Computed values

With HSE06, we obtain for an Al2NiRhLa(100) slab (space group P4/nmm) (6.4 Å film) a work function Φ of 3.67 eV. Calculations on V2Mn3Al (space group P4/mmm) with r2SCAN (remark: doubtful) yield an a-axis lattice constant of 3.041 Å, a length of lattice vector c of 8.882 Å, a volumetric mass density of 5.936 g/cm^3, an average nearest-neighbour interatomic distance of 2.587 Å and a shortest interatomic contact of 2.563 Å. With r2SCAN, we obtain for La substituting for Sc (site 3 of 3) in B-type Sc2O3 (space group C2/m) (1 in 12) a substitution energy E_sub of 1.80 eV. With SevenNet-l3i5 (machine-learned potential), we obtain for MgCa5 (space group P4/mmm) (remark: doubtful: it relaxed to a cell whose proportions differ from the given one's by over 8%) a lowest ω_opt(Γ) (< 0 if imaginary) of 52.03 cm^-1. With SCAN+rVV10, we obtain for TiHf2Ge2 (space group P4/mbm) a calculated electronic band gap of 0.00 eV. Calculations on a ThCs2I6(10-10) slab (space group P-3m1) (14.5 Å film) with HSE06 yield a γ_surf of 0.05 J/m^2. With HSE06, we obtain for La8Sb5S3 (space group R-3m) an elastic modulus C33 of 95.05 GPa, an elastic modulus C44 of 53.80 GPa, a polycrystalline Poisson's ratio ν (Hill average) of 0.255, a polycrystalline longitudinal sound velocity of 4.336 km s⁻¹, an aggregate shear-wave velocity V_S of 2.487 km s⁻¹ and a Debye temperature from elastic wave velocities of 261.3 K. With r²SCAN+D3(BJ)-ATM, we obtain for a 2D sheet of Li2TeCl6 (space group P-31m) (1 layer) a directionally averaged hole effective mass (harmonic mean) of 2.918 m_e. With r²SCAN+SOC, we obtain for In7As4Sb3 (space group R3) (remark: doubtful: it includes the strain energy of another functional's geometry) a formation energy per atom of -0.32 eV/atom. With r²SCAN+rVV10, we obtain for the (10-11) surface of Pd2Ni2Zn3 (space group R-3m) (10.5 Å film) a calculated electronic band gap of 0.00 eV. With rev-vdW-DF2, we obtain for phosphorus incorporated on the nitrogen sublattice (P_N) (next to 6 Ti) in NbTi4CN4 (space group R-3m) (8.33% P) a DOS near E_F (about ±0.4 eV) of 0.404 states/eV per atom. With BEEF-vdW, we obtain for a neutral vacant magnesium site (Va_Mg) in Sc3MgN (space group Pm-3m) (35-atom cell, from the pure elements) (remark: doubtful: it includes the strain energy of another functional's geometry) an energy of formation of 2.17 eV. Calculations on spinel VMg2O4 with HSEsol yield a highest spin magnetic moment among all atomic sites of 0.802 μ_B. With PBEsol, we obtain for gold incorporated on the palladium sublattice (Au_Pd) (site 2 of 2) in Pd3BaGe (space group Imma) (1 in 18) a DOS near E_F (about ±0.4 eV) of 0.420 states/eV per atom. Calculations on germanium incorporated on the antimony sublattice (Ge_Sb) in In4As3Sb (space group P1) (1 in 4) with MS0 (remark: doubtful: it includes the strain energy of another functional's geometry) yield a substitution energy E_sub of 0.91 eV. Calculations on Ga3NiY3Si2 (space group P31m) with LDA yield a DOS near E_F (about ±0.4 eV) of 0.436 states/eV per atom. Calculations on a PdIrBaO6(11-20) slab (space group P312) (5.2 Å film) with r2SCAN yield a net magnetic moment μ of 0.10 Bohr magnetons per atom. Calculations on beta1-AlCu3 (space group Fm-3m) with PBEsol+D3(BJ) yield a DOS near E_F (about ±0.4 eV) of 0.260 states/eV per atom. Calculations on a Pd3As2(010) slab (space group Ibam) (10.2 Å film) with PBEsol yield a work function Φ of 4.63 eV. Calculations on the (110) surface of Ag2PdCoF6 (space group P-1) (12.8 Å film) with PBEsol yield a highest spin magnetic moment among all atomic sites of 2.812 μ_B. Calculations on Ta substituting for Zr (next to 3 Bi, 3 Ga and 2 Zr) in Zr10Ga3Bi3 (space group P-62m) (5% Ta) with PBEsol yield a DOS near E_F (about ±0.4 eV) of 0.651 states/eV per atom. Calculations on a TiHfN(11-20) slab (space group P3m1) (9.3 Å film) with r²SCAN+SOC yield a work function Φ of 3.18 eV. With PBEsol, we obtain for neutral interstitial chlorine (Cl_i) in rubidium copper trichloride (space group C2/c) (40-atom cell, from the pure elements) (remark: doubtful) an energy of formation of 0.63 eV. With r²SCAN+SOC, we obtain for cesium incorporated on the barium sublattice (Cs_Ba) in IrBaGe (space group P2_13) (1 in 8) a substitution energy E_sub of 2.17 eV. Calculations on Sr substituting for Lu in Lu2Sn2O7 (space group Fd-3m) (1 in 8) with PET-OMat-S (machine-learned potential) yield a substitution energy E_sub of 3.28 eV. With GAM, we obtain for Cs2NbSeCl5 (space group I4mm) a volume per atom of 33.6 Å3/atom. With r²SCAN+SOC, we obtain for a neutral Ag-on-Hf antisite in HfAg3S4 (space group P-43m) (32-atom cell, from the pure elements) (remark: doubtful: it includes the strain energy of another functional's geometry) an energy of formation of 7.05 eV. With LDA, we obtain for indium incorporated on the aluminum sublattice (In_Al) in A15 AlMo3 (1 in 8) (remark: doubtful: it includes the strain energy of another functional's geometry) a substitution energy E_sub of 1.59 eV. Calculations on a neutral vacant lanthanum site (Va_La) in a sheet of LaTe2S (32-atom cell) with r2SCAN yield a thickness d from the bottommost to the topmost atom of 9.180 Å, a mean radial displacement of the defect's first coordination shell (positive outward) of 0.098 Å and a maximum host-atom displacement of 0.199 Å. With r2SCAN, we obtain for Cu3Ag5 (space group C2/m) an a-axis lattice constant of 9.510 Å, a cell length b of 2.879 Å, a length of lattice vector c of 9.248 Å, a volumetric mass density of 10.01 g/cm^3, an average nearest-neighbour interatomic distance of 2.632 Å and a cell angle beta (conventional cell) of 107.0 °. Calculations on the (110) surface of Ti5WMn4 (space group P4/mmm) (8.4 Å film) with r2SCAN (remark: doubtful) yield a net magnetic moment μ of 0.49 Bohr magnetons per atom. Calculations on Ga2InTe3 (space group Cm) with r²SCAN+D3(BJ) yield a conduction-band effective mass of 0.22 m_e.